NiNdC2 (Amm2) was studied in r²SCAN, where its plasma energy equals 3.2 eV, its root mean square Fermi speed equals 0.36 ×10⁶ m/s, its coupling weighted logarithmic mean phonon energy equals 29 meV, its coupling weighted root mean square phonon energy equals 46 meV, its lambda times mean square phonon energy equals 1300 meV² and its phonon energy below which half of lambda lies equals 37 meV.
Within r²SCAN, Ni6MoNb (Pmm2) is found to have a plasma energy of 3.2 eV, a root mean square Fermi speed of 0.26 ×10⁶ m/s, a states of both spins at Fermi level of 0.65 per eV per atom, an electron phonon coupling lambda of 0.26, a transport electron phonon coupling of 0.26 and a phonon energy below which half of the transport coupling lies of 23 meV.
Within r²SCAN, Ni2LaSi (R-3m) is found to have a plasma energy of 5.0 eV, a root mean square Fermi speed of 0.56 ×10⁶ m/s, a coupling weighted logarithmic mean phonon energy of 14 meV, a coupling weighted root mean square phonon energy of 20 meV, a lambda times mean square phonon energy of 140 meV² and a phonon energy below which half of lambda lies of 16 meV.
Within r²SCAN, AlMgY (P-62m) is found to have a plasma energy of 1.8 eV, a root mean square Fermi speed of 0.44 ×10⁶ m/s, a coupling weighted logarithmic mean phonon energy of 18 meV, a coupling weighted root mean square phonon energy of 22 meV, a lambda times mean square phonon energy of 49 meV² and a phonon energy below which half of lambda lies of 17 meV.
BiZrMg (P4/nmm) was studied in r²SCAN, where its plasma energy equals 2.9 eV, its root mean square Fermi speed equals 0.59 ×10⁶ m/s, its states of both spins at Fermi level equals 0.23 per eV per atom, its electron phonon coupling lambda equals 0.11, its transport electron phonon coupling equals 0.13 and its phonon energy below which half of the transport coupling lies equals 19 meV.
Within r²SCAN, ZnAgPd2 (P4/mmm) is found to have a plasma energy of 6.6 eV, a root mean square Fermi speed of 1.04 ×10⁶ m/s, a states of both spins at Fermi level of 0.23 per eV per atom, an electron phonon coupling lambda of 0.11, a transport electron phonon coupling of 0.11 and a phonon energy below which half of the transport coupling lies of 14 meV.
Within r²SCAN, Zn2Pd3Ba (P6/mmm) is found to have a plasma energy (a) of 3.5 eV and a plasma energy (c) of 6.9 eV.
Within r²SCAN, Nb2C (P-3m1) is found to have a plasma energy (a) of 3.0 eV and a plasma energy (c) of 3.3 eV.
SnAuCu (I4/mmm) was studied in PBEsol with spin–orbit coupling, where its plasma energy (a) equals 7.7 eV and its plasma energy (c) equals 5.4 eV.
MgCu2-type Al2Lu was studied in r²SCAN, where its plasma energy equals 4.3 eV, its root mean square Fermi speed equals 0.50 ×10⁶ m/s, its coupling weighted logarithmic mean phonon energy equals 20 meV, its coupling weighted root mean square phonon energy equals 25 meV, its lambda times mean square phonon energy equals 220 meV² and its phonon energy below which half of lambda lies equals 22 meV.
Pd3Te2 (R32) was studied in PBEsol with spin–orbit coupling, where its plasma energy equals 3.7 eV, its root mean square Fermi speed equals 0.58 ×10⁶ m/s, its coupling weighted logarithmic mean phonon energy equals 13 meV, its coupling weighted root mean square phonon energy equals 16 meV, its lambda times mean square phonon energy equals 45 meV² and its phonon energy below which half of lambda lies equals 14 meV.
Ni3S2 (R32) was studied in r²SCAN, where its plasma energy (a) equals 3.1 eV and its plasma energy (c) equals 3.2 eV.
Within r²SCAN, AuNi2Ge4 (R-3m) is found to have a plasma energy (a) of 6.4 eV and a plasma energy (c) of 4.1 eV.
Within r²SCAN, Bi2GaZr6 (P-62m) is found to have a plasma energy of 1.8 eV, a root mean square Fermi speed of 0.28 ×10⁶ m/s, a states of both spins at Fermi level of 0.37 per eV per atom, an electron phonon coupling lambda of 0.20, a transport electron phonon coupling of 0.19 and a phonon energy below which half of the transport coupling lies of 18 meV.
Within r²SCAN, Ca2Cu (Pnma) is found to have a plasma energy of 3.5 eV, a root mean square Fermi speed of 0.46 ×10⁶ m/s, a states of both spins at Fermi level of 0.66 per eV per atom, an electron phonon coupling lambda of 0.18, a transport electron phonon coupling of 0.17 and a phonon energy below which half of the transport coupling lies of 12 meV.
Within r²SCAN, BaCu2Ga (R-3m) is found to have a plasma energy (a) of 6.2 eV and a plasma energy (c) of 2.2 eV.
Within r²SCAN, ZrGeSb (P4/nmm) is found to have a plasma energy of 4.5 eV, a root mean square Fermi speed of 0.71 ×10⁶ m/s, a states of both spins at Fermi level of 0.32 per eV per atom, an electron phonon coupling lambda of 0.37, a transport electron phonon coupling of 0.40 and a phonon energy below which half of the transport coupling lies of 19 meV.
AgYSb2 (P4/nmm) was studied in PBEsol with spin–orbit coupling, where its plasma energy equals 4.3 eV, its root mean square Fermi speed equals 0.76 ×10⁶ m/s, its states of both spins at Fermi level equals 0.29 per eV per atom, its electron phonon coupling lambda equals 0.32, its transport electron phonon coupling equals 0.38 and its phonon energy below which half of the transport coupling lies equals 15 meV.
AlGa3Ti4 (Pmmm) was studied in r²SCAN, where its plasma energy equals 4.9 eV, its root mean square Fermi speed equals 0.47 ×10⁶ m/s, its coupling weighted logarithmic mean phonon energy equals 21 meV, its coupling weighted root mean square phonon energy equals 25 meV, its lambda times mean square phonon energy equals 210 meV² and its phonon energy below which half of lambda lies equals 23 meV.
Ti3P-type Ta3Si was studied in PBEsol, where its plasma energy equals 1.7 eV, its root mean square Fermi speed equals 0.18 ×10⁶ m/s, its states of both spins at Fermi level equals 0.55 per eV per atom, its electron phonon coupling lambda equals 0.35, its transport electron phonon coupling equals 0.37 and its phonon energy below which half of the transport coupling lies equals 14 meV.
Nb2CTeS (P3m1) was studied in PBEsol with spin–orbit coupling, where its plasma energy equals 1.5 eV, its root mean square Fermi speed equals 0.31 ×10⁶ m/s, its states of both spins at Fermi level equals 0.16 per eV per atom, its electron phonon coupling lambda equals 0.21, its transport electron phonon coupling equals 0.22 and its phonon energy below which half of the transport coupling lies equals 20 meV.
Within PBEsol with spin–orbit coupling, L12 TaIr3 (Pm-3m) is found to have a plasma energy of 5.1 eV, a root mean square Fermi speed of 0.65 ×10⁶ m/s, a coupling weighted logarithmic mean phonon energy of 19 meV, a coupling weighted root mean square phonon energy of 20 meV, a lambda times mean square phonon energy of 82 meV² and a phonon energy below which half of lambda lies of 20 meV.
Nb15Hf (Pm-3m) was studied in PBEsol with spin–orbit coupling, where its plasma energy equals 7.3 eV, its root mean square Fermi speed equals 0.50 ×10⁶ m/s, its states of both spins at Fermi level equals 1.48 per eV per atom, its electron phonon coupling lambda equals 1.47, its transport electron phonon coupling equals 1.39 and its phonon energy below which half of the transport coupling lies equals 15 meV.
Within PBEsol with spin–orbit coupling, Sn2Al2Ba3 (Immm) is found to have a plasma energy (a) of 2.8 eV, a plasma energy (b) of 2.0 eV and a plasma energy (c) of 0.73 eV.